Calculated properties

We ran HSE06//r2SCAN+rVV10 on the reaction N(g) → N(surface) on Ge(100)-p(2×2) + 1.6 N/nm², adsorbed on the bare buckled-dimer surface (1.28 nm² supercell) (remark: r2SCAN+rVV10 missed its lab check on metals; a rebuilt layer, which a real surface needn't reach) and found that its average ΔE of reaction over the coverage range from zero to the present coverage is -4.47 eV.

When the reaction O(surface) + 2 HCl(g) → 2 Cl(surface) + H2O(g) on amorphous HfO2 with 7.5 oxygen atoms per nm² of its clean surface exchanged for chlorine at 2 Cl per O (1.20 nm² supercell) is calculated with RPBE//r2SCAN+rVV10 (remark: not checked against measurements; a rebuilt layer, which a real surface needn't reach; one patch of a glass that a learned potential made; the slab may be too thin), the average ΔE of reaction over the coverage range from zero to the present coverage is -0.53 eV and the avg. reaction energy, initial coverage 5.0 nm⁻², final coverage as stated is -0.23 eV.

We ran RPBE//r2SCAN+rVV10 on the reaction O(surface) + F2(g) → 2 F(surface) + 1/2 O2(g) on amorphous Al2O3 with 2.7 oxygen atoms per nm² of its clean surface exchanged for fluorine at 2 F per O (1.11 nm² supercell) (remark: not checked against measurements; a rebuilt layer, which a real surface needn't reach; one patch of a glass that a learned potential made; the slab may be too thin) and found that its average ΔE of reaction over the coverage range from zero to the present coverage is -5.19 eV.

We ran r2SCAN+rVV10 on the reaction HCl(g) → Cl(surface) + 1/2 H2(g) on initially bare Cu(100), after adsorbing 15.8 Cl per nm² (1.01 nm² cell) (remark: this method missed its lab check; a rebuilt layer, which a real surface needn't reach) and found that its average ΔE of reaction over the coverage range from zero to the present coverage is -0.69 eV.